Simulation summary

According to ωB97M(2)//PBE0-D3(BJ), the gas-phase reaction HfCp(NMe2)3 + H2O → Hf(NMe2)3(OH) + CpH (remark: not checked against measurements; the barrier from the reactants' complex may be much higher) has a ΔH‡ (298 K), one step, relative to separated reactants of 79.0 kJ/mol. At the ωB97M(2)//PBE0-D3(BJ) level, the gas-phase reaction Hf(iPr)4 → HfH(iPr)3 + propene (remark: not checked against measurements; the saddle lies below the separated products) shows a one-step activation enthalpy at 298 K of 108.0 kJ/mol. At the PBE0-D3(BJ)//ωB97X-D3(BJ) level, the gas-phase oxidative addition Ru(CH2CHCHCH2)(CO)2 + SiH2Cl2 → Ru(CH2CHCHCH2)(SiH2Cl)Cl(CO)2 (remark: the same calculation in ωB97M-V missed its lab check on activation energies) shows an activation enthalpy at 298 K relative to the separated reactants on the singlet surface of -16.9 kJ/mol. At the PBE0-D3(BJ)//ωB97M-V level, the gas-phase reaction Sc(NEtMe)3 + H2O → Sc(NEtMe)2(OH) + HNEtMe (remark: not checked against measurements; the saddle lies below the separated products; the reactants first form a complex; the barrier from the reactants' complex may be much higher) shows a ΔH‡ (298 K), one step, relative to separated reactants of -91.4 kJ/mol. At the r²SCAN-D4//ωB97X-D3(BJ) level, the gas-phase reaction Ru(tmm)(CO)2 + Si(OH)(NH2)3 → RuH(OSi(NH2)3)(tmm)(CO)2 (second reactant: a molecular model of a silanol on nitride; surface modeled: silicon nitride; tmm: trimethylenemethane) (remark: not checked against measurements) shows an activation enthalpy at 298 K relative to the separated reactants on the singlet surface of 63.2 kJ/mol. According to r²SCAN-D4//ωB97X-D3(BJ), the gas-phase protolysis TiBr4 + (CH3)2NNH2 → Ti(CH3N(CH3)NH)Br3 + HBr (remark: the same calculation in ωB97M-V missed its lab check on activation energies; the saddle lies below the separated products) has an activation enthalpy at 298 K relative to the separated reactants on the singlet surface of -4.1 kJ/mol. According to ωB97M-V, the gas-phase reaction CoCp(CO)2 + NH3 → Co(NH2)(CO)2 + CpH (remark: not checked against measurements; the products need a change of spin; the barrier from the reactants' complex may be much higher) has a ΔH‡ (298 K), one step, relative to separated reactants of 191.1 kJ/mol, a Gibbs free energy of activation at 298 K and 1 bar (one step, relative to separated reactants) of 234 kJ/mol, a Gibbs free energy of activation at 500 K and 1 bar (one step, relative to separated reactants) of 266 kJ/mol, a Gibbs free energy of activation at 700 K and 1 bar (one step, relative to separated reactants) of 297 kJ/mol and an Eyring activation entropy of one step at 298 K and 1 bar, with separated reactants as reference of -145 J/(mol K). At the PW6B95-D3(BJ)//ωB97X-D3(BJ) level, the gas-phase protolysis ScCp3 + HCOOH → Sc(HCOO)Cp2 + CpH (remark: the same calculation in ωB97M-V missed its lab check on activation energies) shows an activation enthalpy at 298 K relative to the separated reactants on the singlet surface of -43.3 kJ/mol. According to RPBE//PBE0-D3(BJ), the gas-phase reaction Al(CH3CH(CH2)CH3)Cl2 → AlHCl2 + CH3C(CH2)CH3 (remark: the same calculation in ωB97M-V missed its lab check on main-group barriers) has a ΔH‡(298 K), single step of 108.8 kJ/mol. At the PW6B95-D3(BJ)//ωB97X-D3(BJ) level, the gas-phase protolysis Mo(CH2CHCH2)Cp(CO)2 + HCl → Mo(CH2CHCH2)Cl(CO)2 + CpH (remark: the same calculation in ωB97M-V missed its lab check on activation energies; the saddle lies below the separated products) shows an activation enthalpy at 298 K relative to the separated reactants on the singlet surface of 116.7 kJ/mol. At the PBE0-D3(BJ) level, the gas-phase reaction GeH3(NHtBu) → GeH3(NH2) + Me2C=CH2 (remark: not checked against measurements) shows a one-step activation enthalpy at 298 K of 271.0 kJ/mol and a one-step entropy change on activation at 298 K and 1 bar of 1 J/(mol K). According to PW6B95-D3(BJ)//ωB97X-D3(BJ), the gas-phase reaction HfCpCl3 + C6H5OH → Hf(OC6H5)CpCl2 + HCl (second reactant: a molecular model of a phenolic hydroxyl; surface modeled: an oxidised carbon mask, or a resist) (remark: not checked against measurements) has an activation enthalpy at 298 K relative to the separated reactants on the singlet surface of 20.6 kJ/mol.